Compound  Theory  V_doped − V_undoped [Å3]  Remaining energy difference once the dopant is removed [eV]  Absolute value of the volume change that persists after the dopant is removed [Å3]
Si-site B at the junction of amorphous Ti0.50Si0.50 with Si (sample no. 13, layer 1, site no. 1, local environment: 2 Ti, 3 Si)  r2SCAN  -5.90  0.00070  0.26
As for Si in plane 4 (site 1, with 4 Si as neighbours) at a contact of amorphous Ti0.33Si0.67 on Si, sample 3  r2SCAN  1.16  0.00059  0.15
P dopant occupying Si site 2 in layer 3 of an amorphous Ti0.50(Si,Ge)0.50 contact to Si0.5Ge0.5 (2 Ge and 2 Si nearest neighbors, sample 12)  r2SCAN  -0.314  0.0011  0.32
boron dopant occupying germanium site 3 in atomic plane 1, surrounded by 1 Ti, 2 Ge and 1 Si atoms, in sample 2 of the interface between Si0.5Ge0.5 and amorphous Ti0.33(Si,Ge)0.67  r2SCAN  -2.26  -0.00059  0.096